Q: What does MACE-MPA-0 (machine-learned potential) give for Fe₄GaAlB₄ in Cmmm, orthorhombic?
A: The bulk elastic modulus is 199 GPa.